First-principles data

When P_In in cubic AlAs4In3 (#215) (an ordered alloy) is calculated with DD-RSH-CAM, the nearest-neighbor P-As distance (charge state +2) is 2.37 Å and the displacement of P from the lattice site in charge state +2 is 0.02 Å.